Computed values

r2SCAN run on CaMg4Au5 in P4/mmm finished: electric field gradient Vzz at Ca = -1.89 ×10²¹ V/m², ηQ(Ca) = 0.00, absolute value of the nuclear quadrupole coupling constant of calcium = 1.87 MHz, Ca NQR frequency ν_NQR (highest line) = 0.400 MHz
r2SCAN run on AgMgCr2O8 in C2/m finished: electric field gradient Vzz at Ag = -12.1 ×10²¹ V/m², ηQ(Ag) = 0.49, electric field gradient Vzz at Mg = -0.34 ×10²¹ V/m², ηQ(Mg) = 0.97, absolute value of the nuclear quadrupole coupling constant of magnesium = 1.66 MHz, Mg NQR frequency ν_NQR (highest line) = 0.441 MHz
r2SCAN run on Cu1 Si3 Y3 in C2/m finished: electric field gradient Vzz at Cu = 1.39 ×10²¹ V/m², ηQ(Cu) = 0.12, absolute value of the nuclear quadrupole coupling constant of copper = 7.41 MHz, Cu NQR frequency ν_NQR (highest line) = 3.71 MHz
r²SCAN+rVV10 run on C16H20FeLiN in P-1 finished: electric field gradient Vzz at N = -10.4 ×10²¹ V/m², ηQ(N) = 0.02, absolute value of the nuclear quadrupole coupling constant of nitrogen = 5.13 MHz, N NQR frequency ν_NQR (highest line) = 3.88 MHz
r²SCAN+U run on Cu2 O24 P6 Ti3 W1 in P1 finished: electric field gradient Vzz at W = -19.0 ×10²¹ V/m², ηQ(W) = 0.65
r2SCAN run on Ir3 Ru1 Y4 in I4/mmm finished: electric field gradient Vzz at Y = -0.61 ×10²¹ V/m², ηQ(Y) = 0.88
r²SCAN+rVV10 run on N2 Ni1 S2 in C2/m finished: electric field gradient Vzz at Ni = 1.00 ×10²¹ V/m², ηQ(Ni) = 0.08, absolute value of the nuclear quadrupole coupling constant of nickel = 3.93 MHz, Ni NQR frequency ν_NQR (highest line) = 1.97 MHz, electric field gradient Vzz at N = -11.5 ×10²¹ V/m², ηQ(N) = 0.01
r²SCAN+rVV10 run on B1 Rb1 S2 in R-3c finished: electric field gradient Vzz at Rb = -0.66 ×10²¹ V/m², ηQ(Rb) = 0.67, absolute value of the nuclear quadrupole coupling constant of rubidium = 2.14 MHz, Rb NQR frequency ν_NQR (highest line) = 1.15 MHz, electric field gradient Vzz at B = 2.35 ×10²¹ V/m², ηQ(B) = 0.40